Crystal, Symmetry, System, Theory, Remark, Result
one Sb atom filling a single Ru vacancy 2.1 Å beneath the Al/Ru-terminated (110) facet of RuAl, -, -, r2SCAN+rVV10 on rescaled rev-vdW-DF2 geometries, the same calculation in rev-vdW-DF2 missed its lab check on pure metals; the slab may have a lower magnetic state, "formation energy of substitutional Sb at the Ru site relative to SbH3(g) − 3/2 H2(g) and Ru(s) -0.26 eV; E_seg (vs. equivalent site 4.2 Å deep, negative when this site is preferred) -0.54 eV"
2×1-reconstructed silicon (001) surface passivated with hydrogen, -, "reaction CH3(g) + H* → CH4(g) (abstraction by a radical) at a surface Si atom, 2.36 nm² cell", HSE06-D3(BJ)//r2SCAN+rVV10 with a CCSD(T) cluster correction, not checked against measurements, "adsorption energy E_ads of the reactant (negative = exothermic) -0.14 eV; energy of the separated products relative to the separated reactants -1.20 eV; energy of the adsorbed products relative to the separated reactants, prior to desorption -1.35 eV; desorption energy of the gaseous byproduct 0.15 eV"
the reaction CH3CH2I* → CH2CH2I* + H* on Mo(110) precovered with 5.3 I per nm², -, 1.12 nm² cell, optB88-vdW//rev-vdW-DF2, "the same calculation in rev-vdW-DF2 missed its lab check on clean surfaces' barriers; the barrier may be too high, as the path starts above the reactants' lowest state; any barrier to entering the layer is left out; the saddle is mainly another motion than the bond's breaking; further bonds break past the saddle", transition-state energy relative to the gas-phase reactant -0.23 eV
amorphous Ga-Zn oxide (Ga:Zn = 2:1), -, "10 O atoms (those within 4 Å of the defect) at interstitial H (charge -1; as H on metal; nearest metals Ga at 1.6 Å, Zn at 2.1 Å, Ga at 2.3 Å, Ga at 2.9 Å and Ga at 3.1 Å)", r²SCAN, "not checked against measurements; a learned potential made the glass; usually not the lowest form at this charge; includes a lasting rearrangement of the glass; without the cell's charged background, about 0.2 eV higher per unit of positive charge", "mean O 1s binding energy shift in the initial-state approximation, relative to the same atoms without the defect -0.06 eV"
pristine (10-10) face of AlN, -, "ordered monolayer of the carboxylic acid C3H6O2 (R-COOH → RCOO* + H*, R = ethyl, H* on a surface anion), 2.59 molecules per nm², 2 per cell", rev-vdW-DF2, not checked against measurements, "reaction energy per molecule relative to the uncoated surface and gas-phase molecules (negative = favorable) -4.65 eV; areal reaction energy ΔE/A (uncoated surface and gas as reference, ΔE < 0 favorable) -12.0 eV/nm²"
"aminated monoclinic HfO2(001), with 3.8 bridging NH2 and 3.8 bridging OH per nm²", -, "N atom (bonded to 3 H, and to Hf of the surface; donating an H bond to O) of intact adsorbed NH3, coverage 0.95 per nm²", r2SCAN ΔSCF on r2SCAN+rVV10 geometries, "not checked against measurements; the surface is metastable, as it has a lower form", "N 1s BE shift from N with 3 bonded H neighbors in NH3 vapor -0.49 eV; N 1s CLS in the initial-state approximation, relative to N bonded to 3 H in an isolated NH3 molecule 1.46 eV; final-state term of ΔBE(N 1s) vs. gas-phase NH3 (reference N bonded to 3 H) -1.95 eV"
amorphous Ga-Zn-O with Ga:Zn = 1:1, -, "Zn atom (bonded to 4 O; 3.24 Å from the defect) at an O vacancy holding one H (charge -1; as H on metal; the missing O was bonded to 2 Ga and 2 Zn; nearest metals Ga at 1.7 Å, Zn at 2.1 Å, Ga at 2.3 Å, Zn at 2.4 Å and Zn at 2.8 Å)", r²SCAN, "such values missed their lab check; a learned potential made the glass; it may ionize in a larger cell; metals trap two of the electrons; the sign means little, as η is near 1", QCC C_Q for Zn-67 -11.3 MHz; η (EFG) 0.91
"Si0.5Ge0.5(100)-(2×1), with one H on each dimer atom", -, "etch step (*Ge)2(*SiH)Ge• + HBr(g) → (*Ge)2(*SiH)GeBr + H(g) (the dangling bond taking Br from HBr), 1.22 nm² cell", r2SCAN+rVV10, "its k-points omit Γ, so the gap may be too wide; one random arrangement of the alloy", "computed E_gap (thin slab, incl. surface states, before reaction) 0.89 eV; computed post-step slab gap (thin slab, incl. surface states, free of gaseous products) 1.67 eV"
amorphous SiO2 surface carrying 4.1 × 10¹⁴ OH/cm², -, "band of the Si-O stretch of OH bonded to Si (mixed with the motion of the slab's own bonds; 4 modes per cell) at the reacting site after the step O-H* + SiMe3(NEt2) → O-SiMe2(NEt2)* + CH4, 1.5 nm² cell", r2SCAN+rVV10, "one small patch, and a learned potential made the glass; the product may have lower forms", mean internuclear distance r of the bonds taking part in the stretch 1.615 Å; Cartesian force constant of the bonded pair projected onto the bond axis 27.7 eV/Å²; fraction of the band's vibrational character from the assigned motion 60 %
clean (0001) surface of ruthenium, -, "band of the antisymmetric C-H stretch of CH3 bonded to C (3 modes per cell) at the reacting site after the step AlMe2(OiPr) → AlMe(OiPr)* + Me*, 1.0 nm² cell", GGA-PBEsol, not checked against measurements; the product may have lower forms, IR intensity per cell with the field normal to the surface 1.2 km/mol
product complex of the gas-phase silylation Ni(dmap)2 + Si2H6 → Ni(SiH3)(dmap) + SiH3OCH(CH2N(CH3)2)(CH3), -, singlet; dmap: 1-dimethylamino-2-propoxide, ωB97M-V//ωB97X-D3(BJ) (ωB97X-V for some structures), not checked against measurements; spin-contaminated, relative enthalpy at 298 K (vs. separated reactants) -57.8 kJ/mol
amorphous In-Ga-Zn oxide (In:Ga:Zn = 2:1:3), -, "Zn atom (bonded to 4 O at 1.90 to 2.06 Å) (the higher in coupling of 2 such), defect-free, quenched sample 5", r2SCAN with semicore states, such values missed their lab check; a learned potential made the glass, QCC C_Q for Zn-67 30.6 MHz
CH2CN adsorbed on Al/Cu-terminated η2-CuAl(001) (axes b < c < a), -, -, RPBE//rev-vdW-DF2, the same calculation in rev-vdW-DF2 missed its lab check, "energy of formation from CH4(g), NH3(g) and H2(g) 2.81 eV"
gas-phase dissociative electron attachment e⁻ + ScCl3(NMe3) → ScCl2(NMe3) + Cl⁻, -, -, PBE0-D3(BJ)//ωB97X-D3(BJ), not checked against measurements, thermochemical onset at 0 K 1.81 eV
an O vacancy near the interface of HfO2/SiO2 on Si(110), -, "0.9 Å into the amorphous HfO2 from interface 2, the first interface of SiO2 with HfO2, total charge +1, reaction: H in the O vacancy → the vacancy + H on a nearby anion", r2SCAN + transition-state theory with a kT/h prefactor, one path at one site in one model; the products have a lower arrangement; not checked against measurements, log10(k_rev/s⁻¹) with zero-point energy correction at 125 °C -1.4; log10(k_rev/s⁻¹) with zero-point energy correction at 400 °C 4.7
BH2N(C(CH3)(NCH3))(CH3)* on Ni(111), -, -, detailed balance with unit sticking on rev-vdW-DF2, "this method missed its lab check on binding energies; a lower, chelated state may have been missed", log10 of the desorption rate constant in s⁻¹ at 300 °C -0.7; log10 of the desorption rate constant in s⁻¹ at 400 °C 2.3
first intermediate in the aqueous cleavage of the Si-O bond of Si(OH)3-OB(OH)3⁻ (a cluster model of borosilicate glass) by H3PO4 with H3O⁺, -, "3 further explicit waters, etchant at 1 mol/L, its parts already together, associative path; at this point: adduct", B3LYP-D4/C-PCM, -, Si–O_LG distance (LG: leaving group) 1.667 Å
Fe monomer on Zr(0001), -, -, GGA-PBEsol, functionals disagree on its spin, "shortest interatomic distance to Zr at the top of the lowest hopping barrier 2.27 Å; vertical distance above the clean surface's outermost atom at the saddle of the minimum-barrier hop 1.54 Å; abs(ms) of the adatom from Hirshfeld partitioning, saddle point of the lowest-barrier hop 0.00 μB"
2H-tungsten disulfide, -, "H–vacancy defect pair (H_i–V_W), 2H polytype, at the measured lattice, charge 0, Cs symmetry, local vibrational mode: the highest of 3, mainly a stretch of S-H", RPBE, -, wave number within the harmonic approximation 2502 1/cm
platinum, Fm-3m, "P at an interstitial site, under 1 bar of P2, if no compound forms", PBEsol on rescaled r2SCAN geometries, "not checked against measurements; run without spin, though r2SCAN would give the crystal moments", "log₁₀ ceq (dissolved P atoms per host atom, T = 400 °C) -3.3; log₁₀ ceq (dissolved P atoms per host atom, T = 800 °C) -3.9"
"vacancy-compensated Gd-doped Pca2₁ HfO2, Gd on 6.25% of cation sites and vacancies on 1.56% of O sites", -, "(111) film at +1% biaxial strain, one quasi-random Hf30Gd2O63 cell, lowest unconstrained path found for polarization reversal in 32 formula units", r2SCAN+rVV10, the saddle is unconfirmed; 4f levels left out, average volume per cation in the transition-state structure 33.72 Å³; computed bandgap energy (at the transition state) 4.4 eV
Zn_Ta substitutional defect in amorphous Ta50C25N25, -, mean over sites, r²SCAN, a learned potential made the glass, QB(Zn) 0.54 e; atomic volume of Zn from Bader analysis 11.8 Å³; local magnetic moment of Zn 0 μB; nearest-neighbor distance of Zn 2.06 Å
monoclinic ZrO2(010) between TiN(001) electrodes, -, added Cl atom (bonded to 2 Zr at 2.53 to 2.61 Å and 1 Ti at 2.54 Å; 2.3 Å into the monoclinic ZrO2(010) from the electrode's outer plane) at Cl on O's site (2.3 Å into the monoclinic ZrO2(010) from the electrode's outer plane) in a stack, r2SCAN ΔSCF, "atoms' shifts narrowly missed their lab check; one small model of the interface; the stack has a lower, rebuilt form; includes a wider rearrangement of the stack; the stack's own moments are left out; the oxide's binding energies are probably too high", "Cl 2p3/2 CEBE (zero at EF, scale calibrated to one measured line) 199.89 eV"
CoAl, Pm-3m, "in biaxial tension in (110), equal strains in the plane, free along its normal", r²SCAN, "not checked against measurements; run without spin, though a magnetic state lies lower at the highest stress", ideal biaxial strength (first maximum of the true stress) 27.0 GPa; biaxial engineering strain at peak stress 13.1 %; ideal-strength-to-biaxial-modulus ratio 0.060